Simulation summary

Within vdW-DF3-opt2, Nd4N2Cl3 [P-3m1, trigonal] is found to have a ρ of 6.14 g/cm3, an energy above the convex hull of competing phases of 18 meV/atom and a total density of states (TDOS) at EF of 0.27 per eV per atom.
Hf3Nb2Ga3 [P6_3/mcm, hexagonal] was studied in DFT-r2SCAN, where its spectral width of the hyperbolic region equals 0.00 eV, its CIE 1976 a,b chroma equals 5, its color coordinate L* equals 79.2, its red–green coordinate a* equals -3, its CIE b* equals 5 and its lowest plasma energy Ep over electric-field directions equals 2.17 eV.
Within DFT-r2SCAN, Pr2RuIrSi2 [P-4m2, tetragonal] is found to have a B0 of 85 GPa.
MgCd2Te3 [Imm2, orthorhombic] (temperature: 300, grain: 20) was studied in Boltzmann equation in the hybrid HSE06, where its average lattice thermal conductivity at 300 K from the Boltzmann transport equation (HSE06) equals 5.46 W/m·K, its min. principal κL (300 K, BTE, HSE06) equals 5.08 W/m·K, its max-to-min anisotropy ratio of the phonon thermal conductivity at 300 K from HSE06 BTE calculations equals 1.15, its phonon ⟨Γ/ω⟩ at 300 K (HSE06, BTE) equals 1.42 %, its off-diagonal share of the lattice thermal conductivity at 300 K in an HSE06 BTE calculation equals 1.13 % and its directionally averaged HSE06 κL at 300 K with 20 nm grains equals 1.2 W/m·K.
Within DFT-r2SCAN, CaZn(CO3)2 [R-3] is found to have a phonon thermal conductivity κph in the direction where it is highest, from the Boltzmann equation with r2SCAN at 300 K of 4.52 W/m·K.
Within DFT-r2SCAN, BaSrMo2O6 [Fm-3m] is found to have a modulus of rigidity (G) of 93 GPa and an elastic modulus of 239 GPa.
The (211) surface plane of Hf2N [P4_2/mnm, tetragonal] was studied in DFT-r2SCAN, where its γ_surf equals 2.43 J/m^2.
α-Zn2V2O7 was studied in DFT-r2SCAN, where its ρ equals 3.95 g/cm3, its energy above the convex hull of competing phases equals -20 meV/atom and its E_coh equals 5.17 eV atom⁻¹.
Within the Bethe-Salpeter equation (on r2SCAN's bands), Tl3NbS4 [I-43m, cubic] is found to have a Bethe-Salpeter binding energy Eb of the first singlet exciton of 0.214 eV, an exciton singlet–triplet splitting of 186.5 meV, a f_osc (first bright exciton, optimal polarization) of 0.8 per nm³, a total oscillator strength per unit volume of the lowest-energy bright exciton of 0.80 per nm³, an E(first non-dark singlet) − E(S1) of 0.000 meV and a first bright exciton energy above S1 of 0.000 meV.
K2MnV2O7 [P-421m] was studied in r2SCAN+U, with HSE06's ε∞, where its ω_max(Γ) with LO–TO splitting equals 981 1/cm and its largest principal refractive index equals 1.75.
Within DFT-r2SCAN, NaCuGe [I4/mmm, tetragonal] is found to have a calculated VBM–CBM gap of 0.00 eV.
defect chalcopyrite HgAl2Te4 was studied in DFT-r2SCAN, where its Debye-averaged speed of sound equals 1.97 km/s, its highest acoustic velocity v_max over all propagation directions equals 3.41 km/s, its speed of the slowest acoustic mode in its slowest direction equals 1.37 km/s, its Zac (polycrystalline) equals 17.3 MRayl and its κ_min (Cahill, 300 K) equals 0.36 W/m·K.
AgCd2AlTe4 [I-4, tetragonal] was studied in a fit to the RPA's screening (on r2SCAN's bands), where its reciprocal screening length equals 1.14 Å⁻¹.
Within DFT-r2SCAN, the (211) surface plane of B2 NiAl [Pm-3m, cubic] (no spin) is found to have a γ_surf of 2.07 J/m^2.
KTlGeS3 [C2/m, monoclinic] was studied in G0W0 with spin-orbit coupling, where its calculated VBM–CBM gap equals 3.07 eV.
Within DFT-r2SCAN, Zr8C2N3 [C2/m] is found to have a calculated VBM–CBM gap of 0.00 eV.
Within DFT-r2SCAN, RuIr4 [I4/m, tetragonal] is found to have a modulus of rigidity (G) of 246 GPa and an elastic modulus of 605 GPa.
Within DFT-r2SCAN, α-V4As3 is found to have a calculated VBM–CBM gap of 0.00 eV.
Within r2SCAN+rVV10, Cd2SiS4 [I-4] (temperature: 300) is found to have a phonon thermal conductivity κph in the direction where it is highest, from the Boltzmann equation with r2SCAN at 300 K of 5.21 W/m·K, a lattice contribution to the thermal conductivity at 300 K (directional average, single isotope per element, r2SCAN + BTE) of 4.81 W/m·K, a fractional four-phonon contribution to the inverse lifetime of heat-carrying phonons at 300 K from Boltzmann transport theory at the r2SCAN level of 10.6 %, a Λ50 at 300 K (phonon BTE, r2SCAN) of 124.6 nm, a lattice thermal conductivity κa at 300 K from r2SCAN BTE calculations of 5.21 W/m·K and a lattice contribution to the thermal conductivity along b at 300 K (Boltzmann transport, r2SCAN meta-GGA) of 5.21 W/m·K.
Within DFT-HSE06, tetragonal scheelite BiVO4 is found to have a calculated VBM–CBM gap of 3.29 eV.
MnCoGa [P3m1, trigonal] was studied in r2SCAN, for the best-conducting or the mean polarisation (remark: above a zero of ε1 at 0.44 eV that is too damped to count), where its ħω_p of the lowest plasmon (most conductive polarisation or polarisation average) equals 16.36 eV.
HfGeO4 [I4_1/amd, tetragonal] was studied in G0W0 with spin-orbit coupling, where its calculated VBM–CBM gap equals 6.95 eV.
Within r2SCAN+rVV10, the (001) surface of AgAl2AsSe2 [I-4m2] (remark: may be polar) is found to have a γ_surf of 1.18 J/m^2.
CsCuZrS3 [Cmcm, orthorhombic] was studied in Boltzmann equation in the hybrid HSE06, where its off-diagonal share of the lattice thermal conductivity at 300 K in an HSE06 BTE calculation equals 8.54 %, its max-to-min anisotropy ratio of the phonon thermal conductivity at 300 K from HSE06 BTE calculations equals 4.45, its min. principal κL (300 K, BTE, HSE06) equals 0.78 W/m·K, its phonon ⟨Γ/ω⟩ at 300 K (HSE06, BTE) equals 3.64 % and its directionally averaged HSE06 κL at 300 K equals 2.28 W/m·K.